Computed values

| Formula | Space group | System | Method | Remark | Result |
|---|---|---|---|---|---|
| 2H-YCuO2 | P6_3/mmc, hexagonal | (11-20)-oriented surface, 5.3 Å film | HISS | - | calculated lowest direct bandgap 3.710 eV |
| PtTe2 | P-3m1 | Sb substituting for Pt, 1 in 9 | HSE | doubtful | energy of substitution 1.91 eV |